At the DFT-PBE level, LaBi₂GaBr₃ [P4/mmm] shows a formation energy per atom of -0.65 eV/atom.
According to DFT-PBEsol, a sheet of Sn₂Pt₂Se₃S₅ has a formation energy per atom of -0.40 eV/atom.
According to PET-OMat-S (machine-learned potential), Co2NiFe [P4/mmm] has a formation energy per atom of -0.03 eV/atom.
At the PBE+D3(BJ) level, Sn2STe2Se [P2/m] shows a formation energy per atom of -0.25 eV/atom.
According to MS2, cuprous oxide (Cu₂O) [Pn3̄m] (remark: doubtful: it includes the strain energy of another functional's geometry) has a formation energy per atom of -0.28 eV/atom. In experiments on it, the formation enthalpy is -170.7 kJ/mol (298 K).
According to PBE+D3(BJ), AlScO₃ [P3m1] has a formation energy per atom of -3.19 eV/atom.
At the DFT-PBEsol level, Hg₂SSe [Pmn2₁] shows a formation energy per atom of -0.18 eV/atom.
At the revPBE+D3(BJ) level, a sheet of In2SeS [P-3m1] (1 layer) shows a formation energy per atom of -0.44 eV/atom.
According to DFT (LDA), antimony trisulfide (Sb₂S₃) [Pnma] (remark: doubtful: it includes the strain energy of another functional's geometry) has a formation energy per atom of -0.38 eV/atom. As measured, Sb2S3 (Pnma) has a formation enthalpy of -35.7 kcal/mol (291 K).
At the PBE+D3(BJ) level, Sn2Te3Se [Cm] shows a formation energy per atom of -0.19 eV/atom.
At the SevenNet-0 (machine-learned potential) level, MgZn₄O₅ [C2/m] shows a formation energy per atom of -1.62 eV/atom.
At the PW91 level, KScHf₂O₆ [Pmm2] shows a formation energy per atom of -3.10 eV/atom.
According to DFT-r2SCAN, a sheet of Sn₃Ge₅S₃Se₅ [Pm] (1 monolayer) (remark: doubtful: it includes the strain energy of another functional's geometry) has a formation energy per atom of -0.26 eV/atom.
According to vdW-DF-C09, SrNi₂Ge₂ [I4/mmm] (remark: doubtful: it includes the strain energy of another functional's geometry) has a formation energy per atom of -0.55 eV/atom.
According to DFT-PBE, Rb₂CdI₃Cl [Immm] has a formation energy per atom of -1.36 eV/atom.
According to MACE-MPA-0 (machine-learned potential), SrPbS2O8 [Pmc21] has a formation energy per atom of -2.01 eV/atom.
At the DFT-r2SCAN level, Si2CGe [R3m] (remark: doubtful: it includes the strain energy of another functional's geometry) shows a formation energy per atom of 0.39 eV/atom.
According to PBE+D3(BJ), In₂Al₅Ga₃Sb₁₀ [Pm] (remark: doubtful: it includes the strain energy of another functional's geometry) has a formation energy per atom of -0.07 eV/atom.
At the PET-OMat-S (machine-learned potential) level, Cd3WN4 [Pmn21] shows a formation energy per atom of -0.02 eV/atom.
At the PET-OMAD-S (machine-learned potential) level, a sheet of MoWTe₄ [C2/m] (1 monolayer) (remark: doubtful: it includes the strain energy of another functional's geometry) shows a formation energy per atom of -0.10 eV/atom.
According to DFT (LDA), Si₇Ge [P4̄3m] has a formation energy per atom of 0.01 eV/atom.
At the PET-MAD-S 1.6+D3(BJ) (machine-learned potential) level, BiSbSeTe₂ [C2/m] shows a formation energy per atom of -0.29 eV/atom.
According to rev-vdW-DF2, a sheet of InGaS₂ [R3m] (1 monolayer) (remark: doubtful: it includes the strain energy of another functional's geometry) has a formation energy per atom of -0.60 eV/atom.
At the rVV10 level, a sheet of PbSnO₂ [I4̄m2] (1 monolayer) shows a formation energy per atom of -1.23 eV/atom.